Task: estimate the PBEsol result for MgLi2SiS4 (space group I-42m) (remark: doubtful).
Answer: lattice parameter c 10.92 Å

Q: What does HSE06 give for a substitutional bromine impurity at the fluorine site (Br_F) (next to 1 Ca and 2 V) in CaVF4 (space group I41md) (substituted fraction x = 1/16)?
A: The lattice parameter c is 6.881 Å, the average distance from the impurity site to the 3 nearest atoms is 2.591 Å and the change in cell volume per atom is 4.429 %.

Task: estimate the r²SCAN result for a substitutional bismuth impurity at the silicon site (BiSi) in SrCu2SiS4 (space group I-42m) (substituted fraction x = 1/4) (remark: doubtful).
Answer: lattice parameter c 8.755 Å

Q: What does r²SCAN give for a substitutional tantalum impurity at the yttrium site (TaY) in 2H delafossite YCuO2 (substituted fraction x = 1/8) (remark: doubtful)?
A: The lattice parameter c is 11.15 Å.

Q: What does r²SCAN give for a substitutional iodine impurity at the selenium site (ISe) in FrAu3Se2 (space group P-3m1) (substituted fraction x = 1/12) (remark: doubtful)?
A: The lattice parameter c is 5.415 Å.

Task: estimate the r²SCAN+rVV10 result for a substitutional tungsten impurity at the mercury site (WHg) in cinnabar (HgS) (substituted fraction x = 1/12) (remark: doubtful).
Answer: lattice parameter c 9.613 Å

Q: What does r²SCAN give for tetragonal PbTiO3 (space group P4mm) (remark: doubtful)?
A: The lattice parameter c is 4.487 Å.
Experimentally, PbTiO3 (P4mm) has a = 3.896, c = 4.136 Å (tetragonal perovskite type).

Q: What does r²SCAN+D3(BJ) give for BiSF (space group P3m1) (remark: doubtful)?
A: The lattice parameter c is 4.332 Å and the average interlayer spacing is 4.332 Å.